cubic Sc3Ga (#221), neutral carbon interstitial, 32-atom simulation cell, Sc-rich chemical potentials; SevenNet-0 (machine-learned potential); energy of formation: -2.17 eV
trigonal In5GaP4As2 (#156), neutral antisite arsenic on the phosphorus sublattice (site 1 of 4), 36 atoms per supercell, pure elements as reference; MS0 (remark: doubtful: it includes the strain energy of another functional's geometry); energy of formation: 0.02 eV
orthorhombic LiH2AsOF6 (#74), neutral fluorine vacancy defect (site 1 of 2), 44 atoms per supercell, pure elements as reference; AM05 (remark: doubtful: it includes the strain energy of another functional's geometry); energy of formation: 3.43 eV
rhombohedral Y8C3NS4 (#166), neutral sulfur vacancy defect (site 2 of 2), 32 atoms per supercell, pure elements as reference; MACE-MPA-0 (machine-learned potential); energy of formation: 4.19 eV
monoclinic BaO6Br2 (#15), neutral barium vacancy defect, 36 atoms per supercell, pure elements as reference; optB88-vdW (remark: doubtful: it includes the strain energy of another functional's geometry); energy of formation: 12.12 eV
cubic Ba2ScRuO6 (#225), neutral barium self-interstitial, 30 atoms per supercell, pure elements as reference; MACE-MPA-0 (machine-learned potential) (remark: not the ground state); energy of formation: 7.40 eV
GeSi13 (Cm), neutral Si vacancy (site 13 of 13), 28-atom cell, Ge-rich; DFT-PBEsol; energy of formation: 3.29 eV
tetragonal CrCo2Zn2 (#139), neutral hydrogen interstitial, 25 atoms per supercell, pure elements as reference; DFT-PBEsol; energy of formation: 0.00 eV
hexagonal Sc10Ge3Te3 (#189), neutral antisite germanium on the tellurium sublattice, 32 atoms per supercell, pure elements as reference; r2SCAN+D3(BJ)-ATM; energy of formation: 0.03 eV
orthorhombic LaHfNO2 (#24), neutral lanthanum vacancy defect, 30 atoms per supercell, pure elements as reference; optPBE-vdW (remark: doubtful: it includes the strain energy of another functional's geometry); energy of formation: 9.42 eV
monoclinic ordered In0.625Ga0.125Al0.25As (#6), neutral indium vacancy defect (site 3 of 5), 32 atoms per supercell, pure elements as reference; DFT-HSE06 (remark: doubtful: it includes the strain energy of another functional's geometry); energy of formation: 4.05 eV
tetragonal LaY4Al5 (#123), neutral yttrium vacancy defect (site 2 of 2), 40 atoms per supercell, pure elements as reference; DFT (LDA) (remark: doubtful: it includes the strain energy of another functional's geometry); energy of formation: 2.48 eV
La2PbI2 (R-3m), neutral La vacancy, 35-atom cell, from the pure elements; r2SCAN+rVV10 (remark: doubtful: it includes the strain energy of another functional's geometry); energy of formation: 4.46 eV
monoclinic ordered GeS0.125Se0.375Te0.5 (#6), neutral tellurium vacancy defect (site 1 of 4), 32 atoms per supercell, pure elements as reference; rVV10; energy of formation: 1.93 eV
orthorhombic In4NP3 (#38), neutral phosphorus vacancy defect (site 2 of 2), 32 atoms per supercell, pure elements as reference; PET-OMat-S (machine-learned potential); energy of formation: 1.23 eV
orthorhombic Sc5Co2Au (#69), neutral antisite gold on the scandium sublattice (site 3 of 3), 32 atoms per supercell, pure elements as reference; DFT (LDA) (remark: doubtful: it includes the strain energy of another functional's geometry); energy of formation: 0.07 eV